DFT results

c-silicon, Se_Si-Vac_Si complex, charge -1, spin 1/2, about Cs symmetry, nucleus: Si with 4 Si at 2.36 Å, 4.08 Å from the atom with the most spin, mean of 2 alike
functional: hybrid DFT (HSE06)
remark: sensitive to the k-mesh; the isotropic part lacks core polarization
isotropic ²⁹Si hyperfine coupling a: -15.8 MHz
axial ²⁹Si hyperfine coupling b (A∥ = a + 2b): -2.03 MHz